First-principles data

CsGaC7Sb2 in C2/m by r²SCAN+rVV10 => net spin moment 0.0 μB per atom